Simulation summary

At the HSE06 hybrid DFT level, Na6CdCl8 (space group No. 225) shows a calculated E_g of 5.62 eV. According to r²SCAN+U, Li3Mn3Ti2O10 (space group No. 12) has a volumetric mass density of 3.89 g cm⁻³ and a formation energy with respect to competing phases of 66 meV/atom.